Simulation summary

Crystal; Symmetry; System; Functional; ΔEf [eV per atom]
Ba2Ca7B18S36; P-3; -; r²SCAN; -1.05
tetragonal CaMo2Al4H; No. 139; -; r²SCAN; -0.26
trigonal Ba2SbTe2F3; No. 156; -; r²SCAN+rVV10; -2.64
half-Heusler LiInSn; No. 216; -; r²SCAN; -0.30
trigonal Li3AuN4; No. 164; -; GGA-PBE; -0.27
tetragonal silver tetrafluoroaurate; No. 140; -; r²SCAN; -1.29
Cs2BiReO6; P-1; -; r²SCAN; -1.79
orthorhombic Y2B3C2; No. 65; -; r²SCAN; -0.60
orthorhombic oxygen difluoride; No. 41; no spin; r²SCAN+rVV10; -0.02
monoclinic silicon monoselenide; No. 12; -; r²SCAN+rVV10; -0.28
rhombohedral FrBiF6; No. 148; -; GGA-PBEsol; -2.21
tetragonal magnesium indium telluride; No. 121; -; r²SCAN+rVV10; -0.60
monoclinic KAsS2; No. 9; -; rev-vdW-DF2; -0.69
orthorhombic MgCoGe2; No. 55; no spin; r²SCAN; -0.06
trigonal PbB2O3F2; No. 157; -; r²SCAN+rVV10; -2.64
hexagonal LuMn3BeSi; No. 187; -; r²SCAN; -0.28